Computed values

- MgTa<sub>2</sub>O<sub>4</sub> in Pbcn, NSP calculation: r²SCAN average volume per atom 11.1 A^3/atom